Calculated properties

According to r²SCAN, a complex of N-site S and B-site Mg (S_{N}–Mg_{B}) in c-BN (q = 0) has a Bader charge of N (mean over 3 atoms 2.1 Å from the defect's centre) of -2.22 e, a Bader charge of B (mean over 3 atoms 2.4 Å from the defect's centre) of 2.12 e, a Bader charge of B (mean over 2 atoms 2.7 Å from the defect's centre) of 2.21 e, a Bader charge of N (mean over 2 atoms 2.9 Å from the defect's centre) of -2.19 e, a Bader charge of B (mean over 3 atoms 3.0 Å from the defect's centre) of 2.17 e and a Bader charge of N (mean over 3 atoms 3.4 Å from the defect's centre) of -2.18 e. At the r2SCAN on r2SCAN+rVV10 geometries level, an N atom (in H3N2; bonded to H and N, and to 2 Cu of the surface) of the adsorbed product of the step N2H4 → NHNH2* + H* (N2H4 dissociates at a bond to H) on adsorbate-free Cu(111) (surface coverage 1.14 nm⁻²) (remark: the product may have lower forms) shows a Bader charge of N (ground state) of -0.83 e, a Bader charge of N (with the core hole, counting its charge) of -0.85 e and an adsorbate's gain of Bader electrons with the core hole (which overstates the charge transfer) of 0.57. According to r²SCAN, Hf on Si's site next to Mg on Si's site in beta-Si3N4 [P63/m] (charge -2, atom: N with 1 Si at 1.62 Å, 1 Hf at 1.89 Å and 1 Mg at 1.93 Å, 1.9 Å from the defect) has a Bader charge of N (ground state) of -1.96 e and a change in the Bader charge of N (from the perfect crystal) of 0.35 e. At the r²SCAN level, a complex of Ga-site Sn and Ga-site In (Sn_{Ga}–In_{Ga}) in wurtzite GaN [#186] (charge +1, atom: N with 2 Ga at 1.94 to 1.95 Å, 1 Sn at 2.04 Å and 1 In at 2.13 Å, 2.0 Å from the defect) shows a Bader charge of N (ground state) of -1.59 e and a change in the Bader charge of N (from the perfect crystal) of 0.02 e. According to r2SCAN on r2SCAN+rVV10 geometries, an N atom (bonded to 2 C and Si, and to In of the surface) of intact adsorbed SiMe3(NMe2) on InP(110) (clean surface) (surface coverage 0.68 nm⁻²) has a Bader charge of N (ground state) of -1.47 e, a Bader charge of N (with the core hole, counting its charge) of -1.31 e and an adsorbate's gain of Bader electrons with the core hole (which overstates the charge transfer) of 0.22. According to r2SCAN on r2SCAN+rVV10 geometries, a surface N atom (bonded to H and Si, and to Al of the adsorbate; level with the adsorbate-free surface's top heavy atom) beside the adsorbed product of the step N-H* + AlCl3 → N-AlCl2* + HCl on α-cristobalite SiO2(101) with 4.9 NH2 per nm² (coverage 0.61 per nm²) (remark: one of several forms of this termination; the surface is metastable, as it has a lower form; the product may have lower forms) has a Bader charge of N (ground state) of -1.97 e and a Bader charge of N (with the core hole, counting its charge) of -1.52 e. According to r2SCAN on r2SCAN+rVV10 geometries, an N atom (in C12H29N3Ta; bonded to 2 C and Ta, and to Ti of the surface) of the adsorbed product of the step Ta(NtBu)(NEt2)3 → Ta(NtBu)(NEt2)2* + NEt2* on TiN(100) (clean surface) (surface coverage 0.86 nm⁻²) (remark: the product may have lower forms) has a Bader charge of N (ground state) of -1.29 e. According to r²SCAN, a N interstitial defect (N_{i}) in hexagonal Os [#194] (lowest-energy site, N coordinated by 4 Os) has a Bader charge of N of -1.01 e and a Bader volume of N of 7.0 Å³. According to r2SCAN on r2SCAN+rVV10 geometries, an N atom (in C8H25HfN4; bonded to 2 C and Hf, and to Ge of the surface) of reacted Hf(NMe2)4 (turned into C8H26HfN4O (with H2O from the slab, on Ge and O)) on Ge(100)-(2×1), with one OH and one H on each dimer, and every OH on the same side of the row (coverage 0.78 per nm²) (remark: other products may be lower) has a Bader charge of N (ground state) of -1.24 e, a Bader charge of N (with the core hole, counting its charge) of -1.19 e and an adsorbate's gain of Bader electrons with the core hole (which overstates the charge transfer) of 0.34. At the r²SCAN level, N_{i} migration in hexagonal B2Hf [#191] (highest-energy TS for 3D migration, N coordination: 2 B + 3 Hf) shows a Bader charge of N of -1.85 e and a Bader volume of N of 8.5 Å³. According to r2SCAN on r2SCAN+rVV10 geometries, an N atom (bonded to 2 C and Al) of intact adsorbed Al(NMe2)3 on Ru(0001), with a full layer of H in fcc hollows (coverage 0.99 per nm²) (remark: a bond of the surface opens) has a Bader charge of N (ground state) of -1.47 e. According to r2SCAN on r2SCAN+rVV10 geometries, an N atom (bonded to H, and to 3 Rh of the surface) of intact adsorbed NH on adsorbate-free Rh(111) (surface coverage 1.01 nm⁻²) has a Bader charge of N (ground state) of -0.96 e, a Bader charge of N (with the core hole, counting its charge) of -1.08 e and an adsorbate's gain of Bader electrons with the core hole (which overstates the charge transfer) of 0.94. According to r2SCAN on r2SCAN+rVV10 geometries, an N atom (in C6H18N3Ti; bonded to 2 C and Ti; one of 2 alike) of the adsorbed product of the step Ti(NMe2)4 → Ti(NMe2)3* + NMe2* on clean (100) surface of silicon with p(2×2) ordering of buckled dimers (surface coverage 0.85 nm⁻²) (remark: the product may have lower forms) has a Bader charge of N (ground state) of -1.24 e, a Bader charge of N (with the core hole, counting its charge) of -1.19 e, an adsorbate's gain of Bader electrons with the core hole (which overstates the charge transfer) of 0.41 and a range of the initial-state N 1s shifts over the like atoms (highest less lowest) of 0.11 eV. According to r²SCAN, N_{i} migration in orthorhombic CMo2 [#60] (kick-out ground state N_C, highest-energy saddle point along [001], 4 Mo nearest neighbours) has a Bader charge of N of -1.29 e and a Bader volume of N of 9.2 Å³. At the r²SCAN level, Ga on Al's site next to Ge on Al's site in wurtzite AlN [P63mc] (charge +1, atom: N with 1 Ge at 1.88 Å, 2 Al at 1.91 Å and 1 Ga at 1.98 Å, 1.9 Å from the defect) shows a Bader charge of N (ground state) of -1.97 e and a change in the Bader charge of N (from the perfect crystal) of 0.44 e. At the r²SCAN level, a N interstitial defect (N_{i}) in cubic AlNi3 [#221] (lowest-energy site, N coordinated by 6 Ni) (remark: run without spin, though r2SCAN would give the crystal moments) shows a Bader charge of N of -1.06 e and a Bader volume of N of 6.9 Å³. At the r2SCAN on r2SCAN+rVV10 geometries level, an N atom (bonded to 2 H and C, and to La of the surface; donating 2 H bonds to O) of intact adsorbed aniline on bare (0001)-oriented slab of hexagonal La2O3 (surface coverage 0.83 nm⁻²) shows a Bader charge of N (ground state) of -1.36 e. According to r²SCAN, interstitial N in Ti2AlC [P63/mmc] (most stable site, N next to 3 Al and 2 Ti) has a Bader charge of N of -2.31 e and a Bader volume of N of 14.8 Å³. According to r2SCAN on r2SCAN+rVV10 geometries, an N atom (in C2H6N; bonded to 2 C, and to 2 Pt of the surface) of the adsorbed product of the step SiMe3* → SiMe2* + Me* (earlier: SiMe3(NMe2) dissociates at its bond to NMe2) on adsorbate-free Pt(111) (surface coverage 0.94 nm⁻²) (remark: the program warned about the relaxation's electronic state; the product may have lower forms) has a Bader charge of N (ground state) of -0.95 e, a Bader charge of N (with the core hole, counting its charge) of -1.07 e and an adsorbate's gain of Bader electrons with the core hole (which overstates the charge transfer) of 0.83. According to r2SCAN on r2SCAN+rVV10 geometries, an N atom (in C4H13N2Si; bonded to 2 C and Si) of the adsorbed product of the step O-H* + SiH(NMe2)3 → O-SiH(NMe2)2* + HNMe2 on hydroxylated (-111) facet of m-HfO2 bearing 2.3 terminal and 2.3 bridging OH groups plus 2.3 adsorbed H2O per nm² (surface coverage 0.76 nm⁻²) (remark: the product may have lower forms) has a Bader charge of N (ground state) of -1.56 e, a Bader charge of N (with the core hole, counting its charge) of -1.33 e and an adsorbate's gain of Bader electrons with the core hole (which overstates the charge transfer) of 0.13. At the r2SCAN on r2SCAN+rVV10 geometries level, an N atom (bonded to 2 C and Hf; one of 2 alike) of intact adsorbed HfCp(NMe2)3 on clean Si0.5Ge0.5(100)-p(2×2) with buckled dimers (surface coverage 0.82 nm⁻²) (remark: one random arrangement of the alloy; partly dissociated, with a bond stretched by over 18%; at best metastable, as a reacted form is lower) shows a Bader charge of N (ground state) of -1.30 e, a Bader charge of N (with the core hole, counting its charge) of -1.21 e, an adsorbate's gain of Bader electrons with the core hole (which overstates the charge transfer) of 0.19 and a range of the initial-state N 1s shifts over the like atoms (highest less lowest) of 0.06 eV. According to r²SCAN, a complex of O-site N and Y-site Ge (N_{O}–Ge_{Y}) in C-type O3Y2 (charge 0, on the Y site with 6 O at 2.25 to 2.33 Å, atom: N with 1 Ge at 1.83 Å and 3 Y at 2.39 to 2.45 Å, part of the defect) has a Bader charge of N (ground state) of -1.76 e. At the r2SCAN on r2SCAN+rVV10 geometries level, an N atom (bonded to 2 C and Sn, and to Ta of the surface; one of 2 alike) of intact adsorbed Sn(NMe2)4 on distorted, bare (100) slab of cubic TaN (surface coverage 0.65 nm⁻²) (remark: the thin slab distorts; the surface is metastable, as it has a lower form; at best metastable, as a reacted form is lower) shows a Bader charge of N (ground state) of -1.23 e, a Bader charge of N (with the core hole, counting its charge) of -1.19 e, an adsorbate's gain of Bader electrons with the core hole (which overstates the charge transfer) of 0.66 and a range of the initial-state N 1s shifts over the like atoms (highest less lowest) of 0.05 eV. At the r2SCAN on r2SCAN+rVV10 geometries level, an N atom (in C4H13AlNO; bonded to 3 C and Al) of the adsorbed product of the step O-AlH2(NEtMe2)* + H2O → O-AlH(OH)(NEtMe2)* + H2 (earlier: AlH3(NEtMe2) binds at O-H and loses H as H2) on hydroxylated α-Al2O3(0001) surface with 15.3 bridging OH groups per nm² (surface coverage 0.73 nm⁻²) (remark: the product may have lower forms) shows a Bader charge of N (ground state) of -1.17 e, a Bader charge of N (with the core hole, counting its charge) of -1.17 e and an adsorbate's gain of Bader electrons with the core hole (which overstates the charge transfer) of 0.10.